First-principles data

- Ga4SSe3, isolated sheet: PBE enthalpy of mixing from the two-dimensional end members GaSe and GaS of the same structure type 4.366 meV/atom
- Ga6SSe5, isolated sheet: PBE enthalpy of mixing from the two-dimensional end members GaSe and GaS of the same structure type 2.201 meV/atom